Simulation summary

HSE06 hybrid DFT run on Fr2Na3Br5 (C2/m) finished: calculated band gap = 4.87 eV
r2SCAN meta-GGA run on Ta8Co(110) surface (I4/mmm), d_slab = 13.5 Å finished: density of states within about 0.2 eV of the Fermi level = 0.901 states/eV per atom
PBEsol+D3(BJ) run on Mg2Cd4SSe5 (P1) finished: hole mass (harmonic mean over directions) = 0.390 m_e, energy of mixing from Cd6SSe5 and Mg6SSe5 in the P31m structure = 2.976 meV/atom
vdW-DF2 run on In4NAs3 (P-4m2), neutral interstitial N, calculated in a cell of 32 atoms (remark: doubtful: the moment doesn't fit the electron count, so bands are partly filled on this k-mesh) finished: net spin moment of the cell = 0.858 μB, largest spin moment on one atom = 0.282 μB
r2SCAN meta-GGA run on InGeI3 (Cmcm) finished: hole mass (harmonic mean over directions) = 0.752 m_e
vdW-DF-C09 run on Co6AgCu (C2/m), neutral Ag vacancy defect, calculated in a cell of 32 atoms finished: density of states within about 0.4 eV of the Fermi level = 1.231 states/eV per atom, spin polarisation near the Fermi level = -71.25 %, net spin moment of the cell = 39.89 μB, largest spin moment on one atom = 1.680 μB
optPBE-vdW run on ScPdNi4 (F-43m), Zr-on-Sc substitution, 1 in every 4 substituted finished: density of states within about 0.4 eV of the Fermi level = 1.294 states/eV per atom
SCAN+rVV10 run on Ga6P5As (C2) (remark: doubtful: it includes the strain energy of another functional's geometry) finished: energy of formation = -0.43 eV per atom
r2SCAN meta-GGA run on Pd6Sn2Te (P-62m), Ag-on-Pd substitution (13-fold site), 1 in every 18 substituted finished: lattice constant a = 7.506 Å, lattice constant c = 3.230 Å, mean distance from the doped site to its 13 nearest neighbours = 2.996 Å, change in volume per atom = 0.857 %
DFT-LDA run on CrAlF6(11-20) surface (R-3), d_slab = 12.4 Å (remark: doubtful: it includes the strain energy of another functional's geometry) finished: surface energy = 1.15 J/m²
r2SCAN+SOC run on Ta3Nb2TiC6 (P1), neutral Ta vacancy defect (site 2 of 3), calculated in a cell of 24 atoms finished: density of states within about 0.4 eV of the Fermi level = 0.262 states/eV per atom
DFT-LDA run on CrRu2 (Pnma) finished: density of states within about 0.4 eV of the Fermi level = 0.876 states/eV per atom
r2SCAN meta-GGA run on Cr4SnS8(001) surface (F-43m), d_slab = 5.0 Å finished: electron affinity = 5.09 eV
BEEF-vdW run on In2SbSe(110) surface (P4/mmm), d_slab = 8.9 Å finished: calculated band gap = 0.00 eV
MS-PBEl run on TaSiTe (P4/nmm), sheet, 1 ML (remark: doubtful: it includes the strain energy of another functional's geometry) finished: energy of formation = -0.34 eV per atom
r2SCAN meta-GGA run on Pd2AgCu3, (101) film, ~8 Å slab cut parallel to {310} of the cubic parent structure, with Au occupying the outermost Cu sites finished: density of states within about 0.2 eV of the Fermi level = 0.309 states/eV per atom